First-principles data

| Compound | Space group | System | Functional | Solution energy of Be relative to its pure element [eV] | Enthalpy of dissolution per Be atom at saturation [eV] | Change in supercell volume due to one Be atom [Å³] |
|---|---|---|---|---|---|---|
| ScZr₅N₄ | C2/m | single beryllium impurity atom | r2SCAN | 1.35 | 1.72 | 7.7 |
| Ti3AlC4 | Pm-3m | dilute Be solute | r2SCAN | 1.35 | 1.78 | 6.6 |